DFT results

- AgBiSTe(100) surface (P4/nmm), 4.7 Å film: r2SCAN+SOC electron affinity 4.73 eV
- Ag$_{2}$InGaSe$_{2}$Te$_{2}$(100) surface (C2), 12.5 Å film: DFT (r2SCAN) electron affinity 5.11 eV
- AcPtI, neutral Pt-site vacancy in a sheet, 24-atom cell: DFT-PBEsol electron affinity 4.27 eV
- Bi$_{5}$SbS$_{3}$Te$_{6}$, Se replacing Te (site 2 of 6) in a sheet, 1 in 12: hybrid DFT (HSE06) (remark: doubtful) electron affinity 4.30 eV
- BaNCOI (Pnma), (001) surface, 11.8 Å film: DFT-PBEsol electron affinity 1.60 eV
- Fe5O8, (110) film, about 10 Å thick: hybrid DFT (HSE06) (remark: doubtful) electron affinity 4.78 eV
- Ga$_{3}$Al$_{2}$Sb$_{5}$(100) surface (C2), 9.7 Å film: DFT-PBEsol electron affinity 4.18 eV
- Ca$_{4}$InSb(101) surface (P4/mmm), 12.9 Å film: r2SCAN+SOC electron affinity 2.27 eV
- hafnium triselenide (HfSe$_{3}$) (P2$_{1}$/m), nanosheet, 2 layers: mBEEF electron affinity 5.04 eV
- TeSe$_{2}$ (R$\bar{3}$m), nanosheet, 5 layers: HISS electron affinity 5.19 eV
- GaAl4N5 (I-4), (100) surface, 7.0 Å film: hybrid DFT (HSE06) electron affinity 4.85 eV
- germanium disulfide (GeS$_{2}$) (Fdd2), (100) surface, 6.4 Å film: BEEF-vdW electron affinity 4.43 eV
- Cd$_{5}$ZnTe$_{6}$(10$\bar{1}$0) surface (P31m), 6.8 Å film: DFT-PBEsol electron affinity 3.60 eV
- V$_{4}$AlSe$_{8}$(001) surface (F$\bar{4}$3m), 5.0 Å film: hybrid DFT (HSE06) (remark: doubtful: the cells may be in different spin or electronic states, so their differences needn't come from the stated change) electron affinity 4.91 eV
- MgCdSSe(110) surface (P4/mmm), 10.9 Å film: DFT-PBEsol electron affinity 4.93 eV
- GaS2 (P-1), sheet, 3 layers: rSCAN electron affinity 3.90 eV